Calculated properties

serrabrancaite (MnPO$_4$·H$_2$O) by r2SCAN+U => elastic constant (C46) 1.5 GPa
InO$_{12}$P$_3$Zr$_2$ (space group R-3c, No. 167) by DFT-r2SCAN => distance to the next valence band 0.00 eV
Co$_4$Ni$_3$ (space group Immm, No. 71) by DFT-r2SCAN => electrons per atom (filled shells, Co 3d) 7.7, band centre from the Fermi level (filled shells, Co 3d) -2.99 eV, electrons per atom (filled shells, Ni 3d) 8.8, band centre from the Fermi level (filled shells, Ni 3d) -2.43 eV
GaMg$_3$Zn (space group C2/m, No. 12) by DFT-r2SCAN => nearest neighbours (Zn–Zn) 2.46 Å, nearest neighbours (Ga–Ga) 2.56 Å, nearest neighbours (Mg–Zn) 2.71 Å, nearest neighbours (Mg–Ga) 2.72 Å
palladium diarsenide (space group C2/c, No. 15) by r2SCAN shifted to the HSE06 gap => calculated onset above band gap 0.14 eV, onset of direct absorption at 10 per μm 1.28 eV, direct absorption at 589 nm 37 per μm, efficiency of an ideal solar cell 0.5 μm thick by direct absorption 23.6 %
Ge$_3$Hf$_3$Ti$_2$ (space group P6$_3$/mcm, No. 193) by DFT-r2SCAN => colour CIELAB (L*) 78, colour CIELAB (a*) -2, colour CIELAB (b*) 1, colour CIELAB (C*) 2
C$_6$H$_4$O$_2$NBr (space group P-1, No. 2) by r2SCAN+SOC => valence spin splitting 0.00 meV, valence spin splitting coefficient α 0.00 eV Å, conduction spin splitting 0.00 meV, conduction spin splitting coefficient α 0.00 eV Å
Sr6AlMo3O14 (space group C2) by r2SCAN+U => elastic constant (C11) 239 GPa, elastic constant (C12) 104 GPa, elastic constant (C13) 88.9 GPa, elastic constant (C22) 254 GPa, elastic constant (C23) 102 GPa, elastic constant (C33) 242 GPa
GaRh$_6$Ru (space group P4/mmm, No. 123) by DFT-r2SCAN => bulk modulus 265 GPa
Li$_2$Sn$_5$ (space group P4/mbm, No. 127) by DFT-r2SCAN => electrons per atom (filled shells, Sn 5s) 1.5, band centre from the Fermi level (filled shells, Sn 5s) -7.02 eV, electrons per atom (filled shells, Sn 5p) 2.7, band centre from the Fermi level (filled shells, Sn 5p) -2.96 eV
C$_{10}$H$_{17}$NO$_6$ (space group P2$_1$, No. 4) by r2SCAN+rVV10 shifted to the HSE06 gap => refractive index at long wavelengths 1.60, electronic permittivity 2.55, refractive index at 589 nm 1.61, birefringence at long wavelengths 0.031, birefringence at 589 nm 0.034, Abbe number 65
Ba$_2$Bi$_2$In$_{15}$ (space group R-3m, No. 166) by DFT-r2SCAN => resistivity times mean free path along worst axis 21.0 ×10⁻¹⁶ Ω m²